DFT results

## CsGeBr2I in Pm
GGA-PBEsol results
unit-cell parameter a: 5.553 Å
b lattice parameter: 5.810 Å
c-axis length: 5.553 Å

## hcp nickel in P6₃/mmc, substitutional copper dopant, 4.17% Cu substitution
GGA-PBEsol results
unit-cell parameter a: 2.449 Å
c-axis length: 4.022 Å
avg. dopant–NN distance (12 neighbors): 2.464 Å
volume change per atom: 0.386 %